Computed values

Task: estimate the PBEsol result for the (10-10) surface of NpPt$_3$ (space group P6$_3$/mmc).
Answer: work function Φ 4.97 eV